DFT results

4H-SiC (space group P63mc), interstitial Fe, 4H polytype, neutral, 2 unpaired electrons, 1e20 defects/cm³; r2SCAN + T-matrix and Boltzmann transport (remark: this method missed its lab check; leaves out scattering by the defect's spin or reorientation; rough, as an atom is too loosely held to be harmonic); average phonon-defect scattering rate at 2 THz due to force-constant changes only: 1.7 ns⁻¹; average phonon-defect scattering rate at 3 THz due to force-constant changes only: 4.2 ns⁻¹; average phonon-defect scattering rate at 4 THz due to force-constant changes only: 15 ns⁻¹; average phonon-defect scattering rate at 6 THz due to force-constant changes only: 120 ns⁻¹; average phonon-defect scattering rate at 8 THz due to force-constant changes only: 140 ns⁻¹; average phonon-defect scattering rate at 12 THz due to force-constant changes only: 140 ns⁻¹